Calculated properties

1. TiN(001)–amorphous HfO2–TiN(001) junction with O added at an areal density of 5.2 nm⁻², N atom (bonded to 1 N at 1.34 Å and 3 Ti at 1.95 to 2.03 Å; 2.7 Å from the defect's centre; in the electrode's outer plane) at interstitial O (2.3 Å into the electrode from the electrode's outer plane) in a stack: r2SCAN ΔSCF (remark: atoms' shifts narrowly missed their lab check; one small model of the interface; the stack has a lower, rebuilt form; includes a wider rearrangement of the stack) core-level N 1s binding energy (from the Fermi level, calibrated to one measured line) 397.34 eV, core-level N 1s binding-energy shift (relative to the mean line inside the electrode without the defect) 0.06 eV
2. Si(001)-(2×1) surface terminated with hydrogen except at the reaction site, band of the antisymmetric deformation of GeH3 bonded to Ge (4 modes per cell) at the reacting site after the step Ge2H6(g) → GeH3* + GeH3* (at neighbouring atoms of two dimers in one row (bare Ge and bare Ge)), 2.4 nm² surface cell: rev-vdW-DF2 (remark: the product may have lower forms) harmonic wavenumber (intensity-weighted mean) 844 cm-1
3. Zr single atom on freestanding graphene with a one-hexagon pore whose 6 edge atoms are singly passivated by H, adsorption configuration, supercell of 72 atoms excluding the adatom: r2SCAN+rVV10 work function (on the atom's side) 3.57 eV
4. gaseous VBr3, name: vanadium tribromide: ωB97M-V//ωB97X-D3(BJ) V 3d share of the orbital emptied by vertical ionization 70 %, Br 4p share of the orbital emptied by vertical ionization 27 %, root-mean-square radius of the orbital emptied by vertical ionization 1.5 Å